Calculated properties

crystal, space group, case, method, remark, result
hexagonal TaNiGa, P6̄m2, "(112̄0) face, slab thickness = 6.2 Å", PBEsol, -, electronic density of states near the Fermi level (within about 0.2 eV) 0.962 states/eV per atom
2H-ScCuO₂, P6₃/mmc, "Na incorporated on the Cu sublattice, 1 in every 8 substituted", r2SCAN, -, a 3.214 angstrom; cell length c 11.50 angstrom; average bond length at the dopant site (2 nearest neighbors) 2.057 angstrom; atomic volume change ΔΩ/Ω_0 1.180 %
Ti3CoS6, R-3, "neutral Co-on-S antisite, 30-atom cell, from the pure elements", r²SCAN+rVV10, doubtful: it includes the strain energy of another functional's geometry, E_form 2.69 eV
monoclinic Hf₃Cu₂Zn₉, C2/m, -, r2SCAN, -, electronic density of states near the Fermi level (within about 0.4 eV) 0.422 states/eV per atom